Computed values

Within r²SCAN+rVV10, CsTlHgCl6 (space group P312) is found to have a conduction-band effective mass of 1.30 m_e.
MgCrP4O12 (space group C2/c) was studied in r²SCAN+U, where its shortest P–O bond length equals 1.47 angstrom, its shortest Mg–O bond length equals 1.98 angstrom and its shortest Cr–O bond length equals 2.03 angstrom.
Within hybrid DFT (HSE06), K8(H6TeO6)(P8O24)·2H2O (space group P-1) is found to have a calculated VBM–CBM gap of 6.0 eV.
BaMnRuO6 (space group P312) was studied in DFT (r2SCAN), where its average manganese spin moment with its induced spin polarisation included equals 2.75 μB and its average ruthenium spin moment with its induced spin polarisation included equals 1.75 μB.
Within r²SCAN+rVV10, C4H12N2NiO6S2 (space group P2_1/c) is found to have a bulk modulus B0 of 23 GPa.
Mg8Ni2Ir (space group C2/m) was studied in DFT (r2SCAN), where its shortest Mg–Ni bond length equals 2.62 angstrom and its shortest Mg–Ir bond length equals 2.68 angstrom.
Within DFT (r2SCAN), Mg3Sn2O7 (space group Cmc2_1) is found to have an electric field gradient Vzz at Sn of 4.08 ×10²¹ V/m² and a ηQ(Sn) of 0.86.
Y3Co3Zn (space group Cmcm) was studied in DFT (r2SCAN) (remark: metallic, and in good metals electrons carry most of the heat), where its bulk/shear modulus ratio equals 2.81, its longitudinal acoustic velocity equals 4.41 km s⁻¹, its shear sound velocity equals 2.17 km s⁻¹, its mean acoustic wave velocity equals 2.43 km s⁻¹, its θD equals 271 K and its minimum lattice thermal conductivity κ_min equals 0.68 W/m-K.